Computed values

| Crystal | Space group | Functional | Remark | Result |
|---|---|---|---|---|
| RbBrF2 | R-3m | SevenNet-l3i5 (machine-learned potential) | doubtful: it relaxed to a cell whose proportions differ from the given one's by over 8% | shear modulus (VRH average) 2.36 GPa; VRH-averaged elastic modulus E 6.70 GPa; elastic modulus C11 22.03 GPa; elastic modulus C12 12.33 GPa; elastic modulus C13 10.95 GPa; elastic modulus C33 13.90 GPa |
| In3Ga3As4Sb2 | P3m1 | PET-MAD-S 1.6 (machine-learned potential) | - | shear modulus (VRH average) 27.83 GPa; VRH-averaged elastic modulus E 71.18 GPa; elastic modulus C11 92.98 GPa; elastic modulus C12 34.42 GPa; elastic modulus C13 29.60 GPa; elastic modulus C33 110.2 GPa |
| NaCsH2 | R3m | DFT (PBEsol) | - | shear modulus (VRH average) 5.48 GPa; VRH-averaged elastic modulus E 14.69 GPa; elastic modulus C11 26.03 GPa; elastic modulus C12 12.48 GPa; elastic modulus C13 4.50 GPa |
| MgHg2Se2Te | Immm | SevenNet-0 (machine-learned potential) | - | shear modulus (VRH average) 13.86 GPa; VRH-averaged elastic modulus E 38.22 GPa; Poisson's ratio from the Hill-averaged bulk and shear moduli 0.379; aggregate compressional wave velocity V_P 3.019 km/s; polycrystalline shear wave velocity 1.334 km/s; Debye temperature Θ_D from the average sound velocity 152.8 K |
| NiCuIn4 | P4/mmm | PET-OMat-S (machine-learned potential) | - | shear modulus (VRH average) 28.17 GPa; VRH-averaged elastic modulus E 73.29 GPa; elastic modulus C11 99.12 GPa; elastic modulus C12 45.94 GPa; elastic modulus C13 40.55 GPa; elastic modulus C33 99.07 GPa |
| AlSc5N6 | P2/m | MACE-MPA-0 (machine-learned potential) | - | shear modulus (VRH average) 151.2 GPa; VRH-averaged elastic modulus E 365.8 GPa; Poisson's ratio from the Hill-averaged bulk and shear moduli 0.210; aggregate compressional wave velocity V_P 9.883 km/s; polycrystalline shear wave velocity 5.988 km/s; Debye temperature Θ_D from the average sound velocity 885.3 K |
| Ga5In3Sb8 | I-4m2 | DFT-LDA | - | shear modulus (VRH average) 26.44 GPa; VRH-averaged elastic modulus E 67.64 GPa; highest phonon frequency at q = 0 for the cell used in the calculation 210.8 1/cm; mixing enthalpy with respect to F-43m InSb and F-43m GaSb 17.45 meV atom⁻¹; Poisson's ratio from the Hill-averaged bulk and shear moduli 0.279; Vickers hardness (empirical model) 3.992 GPa |
| Ba2Ca2As2O | I4/mmm | MACE-MPA-0 (machine-learned potential) | - | shear modulus (VRH average) 28.42 GPa; VRH-averaged elastic modulus E 68.72 GPa; elastic modulus C11 83.95 GPa; elastic modulus C12 31.04 GPa; elastic modulus C13 15.67 GPa; elastic modulus C33 67.17 GPa |
| CaSr2BaO4 | Cmmm | DFT (PBEsol) | - | shear modulus (VRH average) 53.93 GPa; VRH-averaged elastic modulus E 135.4 GPa; highest phonon frequency at q = 0 for the cell used in the calculation 427.6 1/cm; mixing enthalpy with respect to Cmmm BaSr3O4 and Cmmm BaCa3O4 -3.396 meV atom⁻¹; Poisson's ratio from the Hill-averaged bulk and shear moduli 0.255; aggregate compressional wave velocity V_P 5.655 km/s |
| Lu2AsTe | R3m | SevenNet-0 (machine-learned potential) | - | shear modulus (VRH average) 31.25 GPa; VRH-averaged elastic modulus E 81.49 GPa; elastic modulus C11 107.4 GPa; elastic modulus C12 44.93 GPa; elastic modulus C13 49.74 GPa; elastic modulus C33 120.5 GPa |
| Sc2Y2CAs2 | I4/mmm | PET-OMAD-S (machine-learned potential) | - | shear modulus (VRH average) 47.48 GPa; VRH-averaged elastic modulus E 121.2 GPa; elastic modulus C11 199.1 GPa; elastic modulus C12 36.97 GPa; elastic modulus C13 38.71 GPa; elastic modulus C33 184.2 GPa |
| Al2Au2SSe3 | C2 | PET-OMAD-S+D3(BJ) (machine-learned potential) | - | shear modulus (VRH average) 19.93 GPa; VRH-averaged elastic modulus E 53.15 GPa; Poisson's ratio from the Hill-averaged bulk and shear moduli 0.334; aggregate compressional wave velocity V_P 3.368 km/s; polycrystalline shear wave velocity 1.682 km/s; Debye temperature Θ_D from the average sound velocity 203.2 K |
| Au4ScY | C2/m | PET-OMat-S (machine-learned potential) | - | shear modulus (VRH average) 43.17 GPa; VRH-averaged elastic modulus E 114.0 GPa; Poisson's ratio from the Hill-averaged bulk and shear moduli 0.320; aggregate compressional wave velocity V_P 3.576 km/s; polycrystalline shear wave velocity 1.839 km/s; Debye temperature Θ_D from the average sound velocity 225.9 K |
| tetragonal VLaO4 | - | r2SCAN meta-GGA | - | shear modulus (VRH average) 35.80 GPa; VRH-averaged elastic modulus E 97.47 GPa; elastic modulus C11 201.9 GPa; elastic modulus C12 37.14 GPa; elastic modulus C13 79.00 GPa |
| HgCd3STe3 | P3m1 | Stillinger-Weber (force field) | - | shear modulus (VRH average) 21.27 GPa; VRH-averaged elastic modulus E 55.36 GPa; elastic modulus C11 76.11 GPa; elastic modulus C12 33.05 GPa; elastic modulus C13 29.77 GPa; elastic modulus C33 81.32 GPa |
| Al5AgCu4 | P4/mmm | PET-OMat-S (machine-learned potential) | - | shear modulus (VRH average) 24.54 GPa; VRH-averaged elastic modulus E 68.35 GPa; elastic modulus C11 143.9 GPa; elastic modulus C12 92.08 GPa; elastic modulus C13 96.73 GPa; elastic modulus C33 109.1 GPa |